Calculated properties

amorphous-phase InGaZnO<sub>4</sub>, O atom (neighbours Ga at 1.84 Å (which has 4 O), Zn at 1.89 Å (3 O), Zn at 2.03 Å (4 O); 3.07 Å from the defect) at interstitial H (charge 0; as H on metal; nearest metals Zn at 1.7 Å, Zn at 1.7 Å, Ga at 3.1 Å, Ga at 3.2 Å and Zn at 3.4 Å) by r2SCAN meta-GGA (remark: a learned potential made the glass; the structure isn't a minimum in HSE06; this form is never the stable one in HSE06) -> ¹⁷O isotropic hfcc -10.7 MHz, smallest-magnitude principal component of the oxygen-17 hyperfine interaction 4.3 MHz, principal ¹⁷O HFCC (middle in magnitude) 4.6 MHz, largest-magnitude principal component of the oxygen-17 hyperfine interaction -41.0 MHz